Calculated properties

At the DFT-r2SCAN level, HfPd5Cu2 (I4/mmm) shows an elastic constant (C11) of 268 GPa, an elastic constant (C12) of 121 GPa, an elastic constant (C13) of 164 GPa, an elastic constant (C33) of 214 GPa, an elastic constant (C44) of 105 GPa and an elastic constant (C66) of 74.1 GPa.
According to r²SCAN+U, MnAlW2O8 (Pc) has an elastic constant (C11) of 316 GPa, an elastic constant (C12) of 127 GPa, an elastic constant (C13) of 137 GPa, an elastic constant (C22) of 293 GPa, an elastic constant (C23) of 145 GPa and an elastic constant (C33) of 259 GPa.
According to DFT-r2SCAN, La2Ru5Si4 (Fmmm) has an elastic constant (C44) of 85.3 GPa, an elastic constant (C55) of 87.0 GPa and an elastic constant (C66) of 81.9 GPa.
At the DFT-r2SCAN level, Tm3Ir3Ga8 (Immm) shows an elastic constant (C11) of 199 GPa, an elastic constant (C12) of 76.7 GPa, an elastic constant (C13) of 76.2 GPa, an elastic constant (C22) of 167 GPa, an elastic constant (C23) of 82.9 GPa and an elastic constant (C33) of 189 GPa.
According to r²SCAN+rVV10, CH3N4NaO2 (P21/c) has an elastic constant (C11) of 35.4 GPa, an elastic constant (C12) of 11.3 GPa, an elastic constant (C13) of 21.3 GPa, an elastic constant (C22) of 73.1 GPa, an elastic constant (C23) of 34.7 GPa and an elastic constant (C33) of 72.1 GPa.
At the DFT-r2SCAN level, Y6GeAs5 (C2/m) shows an elastic constant (C46) of 20.5 GPa.
According to DFT-r2SCAN, BaAg2InGe (Imm2) has an elastic constant (C11) of 91.1 GPa, an elastic constant (C12) of 19.1 GPa, an elastic constant (C13) of 46.3 GPa, an elastic constant (C22) of 98.6 GPa, an elastic constant (C23) of 41.0 GPa and an elastic constant (C33) of 84.4 GPa.
According to DFT-r2SCAN, NiRh2InC (P4/mmm) has an elastic constant (C11) of 362 GPa, an elastic constant (C12) of 171 GPa, an elastic constant (C13) of 160 GPa, an elastic constant (C33) of 310 GPa, an elastic constant (C44) of 39.8 GPa and an elastic constant (C66) of 81.3 GPa.
According to r²SCAN+rVV10, C18H26K2N2O4S4 (P-1) has an elastic constant (C24) of -2.5 GPa, an elastic constant (C25) of 1.9 GPa, an elastic constant (C26) of -2.4 GPa, an elastic constant (C34) of 0.3 GPa, an elastic constant (C35) of 0.9 GPa and an elastic constant (C36) of 0.7 GPa.
According to DFT-r2SCAN, La2SnGe2 (P4/mbm) has an elastic constant (C11) of 74.8 GPa, an elastic constant (C12) of 63.0 GPa, an elastic constant (C13) of 47.8 GPa, an elastic constant (C33) of 126 GPa, an elastic constant (C44) of 33.7 GPa and an elastic constant (C66) of 21.8 GPa.
According to r²SCAN+rVV10, Tl5Nb2S4Cl9 (Immm) has an elastic constant (C11) of 47.3 GPa, an elastic constant (C12) of 13.4 GPa, an elastic constant (C13) of 15.3 GPa, an elastic constant (C22) of 33.0 GPa, an elastic constant (C23) of 27.6 GPa and an elastic constant (C33) of 46.3 GPa.
According to r²SCAN+rVV10, YPSe3S (P-1) has an elastic constant (C45) of 2.5 GPa, an elastic constant (C46) of -2.4 GPa and an elastic constant (C56) of 0.9 GPa.
At the r²SCAN+U level, Bi2MnF12 (P1) shows an elastic constant (C24) of 1.1 GPa, an elastic constant (C25) of -2.6 GPa, an elastic constant (C26) of -4.2 GPa, an elastic constant (C34) of 2.9 GPa, an elastic constant (C35) of -9.1 GPa and an elastic constant (C36) of 0.6 GPa.
According to r²SCAN+rVV10, Ruddlesden-Popper Ba3Zr2S7 (P42/mnm) has an elastic constant (C11) of 90.5 GPa, an elastic constant (C12) of 71.4 GPa, an elastic constant (C13) of 40.8 GPa, an elastic constant (C33) of 111 GPa, an elastic constant (C44) of 23.1 GPa and an elastic constant (C66) of 46.4 GPa.
According to DFT-r2SCAN, Sr4Pt3Zn (Pmm2) has an elastic constant (C11) of 67.0 GPa, an elastic constant (C12) of 30.9 GPa, an elastic constant (C13) of 32.7 GPa, an elastic constant (C22) of 75.5 GPa, an elastic constant (C23) of 36.3 GPa and an elastic constant (C33) of 68.9 GPa.
According to r²SCAN+U, K2NiZr2F12·6H2O (P21/c) has an elastic constant (C44) of 16.6 GPa, an elastic constant (C55) of 10.2 GPa, an elastic constant (C66) of 7.5 GPa, an elastic constant (C15) of -1.5 GPa, an elastic constant (C25) of -3.5 GPa and an elastic constant (C35) of -10.1 GPa.
At the DFT-r2SCAN level, La5Ir2O12 (C2/m) shows an elastic constant (C46) of 3.8 GPa.
According to DFT-r2SCAN, YCuGe2 (P21/m) has an elastic constant (C11) of 135 GPa, an elastic constant (C12) of 54.8 GPa, an elastic constant (C13) of 62.1 GPa, an elastic constant (C22) of 171 GPa, an elastic constant (C23) of 75.2 GPa and an elastic constant (C33) of 161 GPa.
At the DFT-r2SCAN level, calcium arsenate fluoride (P-1) shows an elastic constant (C45) of 4.1 GPa, an elastic constant (C46) of -2.9 GPa and an elastic constant (C56) of -5.5 GPa.
At the DFT-r2SCAN level, vanadia (P-1) shows an elastic constant (C24) of -9.2 GPa, an elastic constant (C25) of 3.1 GPa, an elastic constant (C26) of -18.6 GPa, an elastic constant (C34) of -6.3 GPa, an elastic constant (C35) of -10.3 GPa and an elastic constant (C36) of -18.0 GPa.
At the DFT-r2SCAN level, Ca2AuGa (Amm2) shows an elastic constant (C44) of 20.9 GPa, an elastic constant (C55) of 20.4 GPa and an elastic constant (C66) of 26.4 GPa.
According to r²SCAN+rVV10, Ba6GeP2 (C2/m) has an elastic constant (C44) of 10.8 GPa, an elastic constant (C55) of 9.9 GPa, an elastic constant (C66) of 5.5 GPa, an elastic constant (C15) of 1.1 GPa, an elastic constant (C25) of -0.5 GPa and an elastic constant (C35) of -3.3 GPa.
At the DFT-r2SCAN level, BiSc3S6 (P21/m) shows an elastic constant (C46) of -1.8 GPa.
At the r²SCAN+rVV10 level, C2H10CeCl3O3 (P-1) shows an elastic constant (C44) of 7.9 GPa, an elastic constant (C55) of 3.4 GPa, an elastic constant (C66) of 14.2 GPa, an elastic constant (C14) of 0.8 GPa, an elastic constant (C15) of 3.0 GPa and an elastic constant (C16) of 5.9 GPa.